Calculated properties

Crystal  Symmetry  Functional  Result
zinc-blende GaAs  F-43m  r²SCAN  misfit strain for the best symmetry-preserving match to Si(001) 3.9 %; smallest commensurate supercell area on Si(001) with at most 2% strain 133 Å²; epitaxial strain on Si(001) (best simple symmetry-preserving lattice match) 3.9 %; misfit strain for the best simple lattice match to Si(001) 3.9 %
diamond-cubic germanium  -  r²SCAN  misfit strain for the best symmetry-preserving match to Si(001) 4.0 %; smallest commensurate supercell area on Si(001) with at most 2% strain 133 Å²; epitaxial strain on Si(001) (best simple symmetry-preserving lattice match) 4.0 %; misfit strain for the best simple lattice match to Si(001) 4.0 %
Ga3BAs4  I-42m  r²SCAN  misfit strain for the best symmetry-preserving match to Si(001) 0.2 %; smallest commensurate supercell area on Si(001) with at most 2% strain 30 Å²; epitaxial strain on Si(001) (best simple symmetry-preserving lattice match) 0.2 %; misfit strain for the best simple lattice match to Si(001) 0.2 %
AlScLa$_2$O$_6$  I4/m  r²SCAN  misfit strain for the best symmetry-preserving match to Si(001) 1.4 %; smallest commensurate supercell area on Si(001) with at most 2% strain 30 Å²; epitaxial strain on Si(001) (best simple symmetry-preserving lattice match) 1.4 %; misfit strain for the best simple lattice match to Si(001) 1.4 %
SrBa$_3$O$_4$  Pm$\bar{3}$m  r²SCAN  misfit strain for the best symmetry-preserving match to Si(001) 0.3 %; smallest commensurate supercell area on Si(001) with at most 2% strain 30 Å²; epitaxial strain on Si(001) (best simple symmetry-preserving lattice match) 0.3 %; misfit strain for the best simple lattice match to Si(001) 0.3 %
Ti$_2$ZrGaBiPb$_3$O$_{12}$  P4$_2$mc  r²SCAN  misfit strain for the best symmetry-preserving match to Si(001) 0.8 %; smallest commensurate supercell area on Si(001) with at most 2% strain 30 Å²; epitaxial strain on Si(001) (best simple symmetry-preserving lattice match) 0.8 %; misfit strain for the best simple lattice match to Si(001) 0.8 %
SrLiNaSiO$_4$  I$\bar{4}$  r²SCAN  misfit strain for the best symmetry-preserving match to Si(001) 1.8 %; smallest commensurate supercell area on Si(001) with at most 2% strain 30 Å²; epitaxial strain on Si(001) (best simple symmetry-preserving lattice match) 1.8 %; misfit strain for the best simple lattice match to Si(001) 1.8 %
Zn$_2$BeP$_2$  P4$_2$/nmc  r²SCAN  misfit strain for the best symmetry-preserving match to Si(001) 0.5 %; epitaxial strain on Si(001) (best simple symmetry-preserving lattice match) 0.5 %; misfit strain for the best simple lattice match to Si(001) 0.5 %
Ti$_2$Zr$_2$ZnCa$_3$O$_{12}$  P4$_2$/n  r²SCAN  misfit strain for the best symmetry-preserving match to Si(001) 0.7 %; smallest commensurate supercell area on Si(001) with at most 2% strain 59 Å²; epitaxial strain on Si(001) (best simple symmetry-preserving lattice match) 0.7 %; misfit strain for the best simple lattice match to Si(001) 0.7 %